| Compound | Space group | System | Method | Remark | Result | experimental value |
|---|---|---|---|---|---|---|
| As1 Cd1 Cl1 Mn1 | R3m | +2% biaxial strain parallel to (10-10), zero out-of-plane strain | PBE | not the ground state | net magnetic moment μ 1.16 Bohr magnetons per atom | - |
| Au1 Bi1 Se2 | R-3m | - | PET-OMat-S (machine-learned potential) | - | V/N 24.7 A^3/atom | - |
| La1 Pb2 Ru3 | P6/mmm | - | PBEsol | - | formation energy from the elements 0.21 eV per atom | - |
| O4 Ta1 Y1 | C2/m | - | PBE | - | conduction-band effective mass 1.09 mₑ | - |
| Al1 Mo1 Ru2 | Fm-3m | - | r²SCAN+rVV10 | - | near-Fermi-level density of states (DOS, window half-width ≈ 0.2 eV) 0.905 states/eV per atom; average Fermi velocity 2.507 10⁵ m/s | - |
| Co2 Fe1 Pt1 | Cm | -1.5% axial strain in the [001] direction | PBE | - | V/N 12.4 A^3/atom | - |
| Ge2CO6 | C2 | - | MACE-MPA-0 (machine-learned potential) | - | GH 39.50 GPa; Young's modulus (Voigt–Reuss–Hill average) 100.6 GPa; Poisson's ratio (Voigt–Reuss–Hill average) 0.274; longitudinal wave velocity of the polycrystalline aggregate 5.644 km s⁻¹; polycrystalline shear wave velocity 3.150 km s⁻¹; Debye temperature from elastic constants 459.4 K | - |
| Nb1 O4 Sc1 | P-4m2 | pressurized to 8 GPa | PBE | - | a-axis lattice constant 3.479 Å; unit-cell parameter c 5.137 Å; density ρ 5.391 g cm⁻³; ⟨dNN⟩ 2.005 Å; shortest O–X distance (X in the first shell) 1.971 Å; longest O bond length in the first coordination shell 2.040 Å | - |
| Ta6AlSiC4 | P-6m2 | - | r2SCAN | - | formation energy from the elements -0.65 eV per atom | - |
| body-centered cubic V | - | pressurized to 5 GPa | PBE | - | near-Fermi-level density of states (DOS, window half-width ≈ 0.2 eV) 1.737 states/eV per atom; average Fermi velocity 4.029 10⁵ m/s | - |
| S5 Se3 Sn1 W3 | P3m1 | -4.5% axial strain in the [11-20] direction | r²SCAN+rVV10 | - | near-Fermi-level density of states (DOS, window half-width ≈ 0.4 eV) 0.167 states/eV per atom | - |
| ordered ZnSe0.5Te0.5 | P3m1 | - | PBE | - | lowest Γ-point phonon frequency excluding acoustic modes (imaginary reported as negative) 44.24 cm-1 | - |
| Hg1 Pb3 S5 Sn1 | I4mm | pressurized to 4 GPa | PBEsol | - | relative volume change -5.816 % | - |
| Al1 Ni1 | R-3m | +0.8% (0001) biaxial strain | EAM (force field) | - | elastic strain energy 1.453 meV/atom; mean in-plane normal stress in the tension-positive convention 2.321 GPa | - |
| Al1 As1 B1 N1 | P-6m2 | - | LDA | - | bulk modulus 81 GPa | - |
| fluorite HfO2 | - | - | PBE | - | theoretical energy band gap 3.85 eV | HfO2 (phase not stated): band gap 6.0 eV (gate dielectric) |
| ordered AlP0.5Sb0.5 | R3m | -1% axial strain in the [0001] direction | PBE | - | conduction-band effective mass 0.15 mₑ | - |
| B2 Fe1 N3 | R32 | ferromagnetically ordered | LDA | doubtful: it includes the strain energy of another functional's geometry | formation energy from the elements -0.70 eV per atom | - |
| ordered GaSe0.875S0.125 | Pm | - | rev-vdW-DF2 | - | formation energy from the elements -0.58 eV per atom | - |
| In3SbTe6 | - | sheet, on the lattice of Bi3SbTe6 | HSE06 | - | theoretical energy band gap 0.86 eV | - |
| N7 Sc5 Y2 | R-3m | - | PET-MAD-S 1.6 (machine-learned potential) | - | bulk modulus 175 GPa | - |
| Ga2Al3P5 | I-4m2 | at 1.5 GPa | PBE | - | low-frequency dielectric constant 11.2 | - |
| Al3 As4 Ga5 P4 | R3m | - | MACE-MPA-0 (machine-learned potential) | - | GH 39.56 GPa; Young's modulus (Voigt–Reuss–Hill average) 101.8 GPa; single-crystal elastic constant C11 141.6 GPa; single-crystal elastic constant C12 55.39 GPa; single-crystal elastic constant C13 44.07 GPa; single-crystal elastic constant C33 147.1 GPa | - |
| PbI2 | - | sheet, +1% biaxial strain in its plane | PBEsol | without LO-TO splitting | highest-frequency Γ mode without LO–TO splitting 121 cm-1 | - |